According to PBE, trigonal Bi4Nb2Te5Se (P3m1) has a density of states within about 0.4 eV of the Fermi level of 0.596 states/eV per atom.
According to PBE, monoclinic Y2Fe17C2 (C2/m) has a volume of 12.6 Å³/atom.
At the MACE-MPA-0 (machine-learned potential) level, hexagonal Nb4WC2N3 (P-6m2) shows a formation energy of -0.68 eV/atom.
According to PBE, tetragonal PbZrO2Se (P4/mmm) has a volume of 19.5 Å³/atom.
Measurements on unstrained Sr2RuO4 (K2NiF4 type, I4/mmm) find a = 3.873, c = 12.745 Å and a density of 5.911 g/cm³. At the PBEsol level, layered perovskite Sr2RuO4 (I4/mmm) (ε_biax = -1.5% in the (001) plane) shows a lattice constant a of 3.776 Å, a lattice constant c of 12.82 Å, a density of 6.181 g/cm³, a mean distance to the nearest neighbour of 2.099 Å, a shortest distance from Ru to its first shell of neighbours of 1.888 Å and a longest distance from Ru to its first shell of neighbours of 2.079 Å.
At the CHGNet 0.3.0 (machine-learned potential) level, MgCuMn4O8 (F-43m) (remark: without LO-TO splitting) shows a highest zone-center phonon of 531 cm-1.
According to SevenNet-0 (machine-learned potential), rhombohedral PbAl2SnO6 (R32) has a lowest optical phonon at the zone centre (negative if imaginary) of -193.1 cm⁻¹.
In the lab, Zn2SiO4 (R-3) shows a formation enthalpy of -1636.7 kJ/mol (298 K). At the r2SCAN level, tetragonal Zn2SiO4 (I4/mmm) (remark: doubtful: it includes the strain energy of another functional's geometry) shows a formation energy of -1.75 eV/atom.
In experiments on TiSi2 (face-centred orthorhombic, Fddd) at ambient pressure, the band gap is 0 eV (a metal, no gap). At the PBE level, C54 TiSi2 (Fddd) (under 4.5 GPa) shows a computed band gap of 0.00 eV.
According to PBE+U, monoclinic LiNiZr2F11 (C2/m) has a largest spin moment on one atom of 1.860 μB.
At the rSCAN level, ZrTi3Si4 (Pmc21) (Pmc21 order with 40% unlike pairs) (remark: doubtful: it includes the strain energy of another functional's geometry) shows an energy relative to the P21/m order of -2.328 meV/atom.
At the PBE level, tetragonal IrPtAgAl (P4mm) shows a formation energy of -0.22 eV/atom.
According to PBE, orthorhombic Ge3SO6 (Cmcm) (under 2 GPa) has an electron effective mass of 0.61 m_e.
When GeO2 (P42/mnm) is measured, the C44 is 161.5 GPa (rutile structure, 298 K), the Poisson's ratio is 0.256 (rutile, 293 K, Hill average of single-crystal elastic constants, ultrasonic pulse), the longitudinal speed of sound is 8.56 km/s (rutile, 298 K), the transverse speed of sound is 4.85 km/s (rutile, polycrystal) and the Debye temperature is 870 K (tetragonal). According to CHGNet 0.3.0 (machine-learned potential), argutite (GeO2) has an elastic constant C44 of 112.0 GPa, a Poisson's ratio (Hill average) of 0.272, a longitudinal speed of sound in a polycrystal of 7.300 km/s, a transverse speed of sound in a polycrystal of 4.085 km/s and an elastic Debye temperature of 633.8 K.
According to PBE, orthorhombic InV2CoH6 (Amm2) has a density of states within about 0.2 eV of the Fermi level of 0.447 states/eV per atom.
According to PET-OMat-S (machine-learned potential), tetragonal TaMnC (I-4m2) (remark: not the ground state) has a bulk modulus of 100 GPa.